LDA gives Sn2In2AgLiSe8 (Imm2) (remark: doubtful: it includes the strain energy of another functional's geometry) an energy of formation of -0.5 eV/atom. GGA-PBEsol predicts that ordered Sn0.75Ge0.25Te (R3m) has an energy of formation of -0.2 eV/atom. HISS gives AlIn6PSb6 (Imm2) a theoretical band gap of 0.6 eV. rigid-ion Morse (force field) predicts that ordered Ba0.25Ca0.75GeO3 (Pm) (under biaxial strain of -2.4% in the (100) plane) (remark: doubtful) has a volume of 11 Å³/atom. r²SCAN gives PdK2H6 (Fm-3m) a shear modulus (Hill average) of 9.69 GPa, a Young's modulus (Hill average) of 24.48 GPa, an elastic constant C11 of 29.55 GPa, an elastic constant C12 of 11.04 GPa and an elastic constant C44 of 9.99 GPa. r2SCAN+D3(BJ) gives C5H5NTe3 (P-1) a volume of 15 Å³/atom. PBEsol+SOC predicts that Sn3Rh2RuU3 (P-6) (under biaxial strain of +1.5% in the (0001) plane) has a density of states within about 0.2 eV of the Fermi level of 1.707 states/eV per atom, a largest spin moment on one atom of 1.550 μB and a largest orbital moment on one atom, in size of 2.291 μB. SCAN+rVV10 predicts that Na3LiAl4C4 (P-6m2) has an energy of formation of 0.1 eV/atom.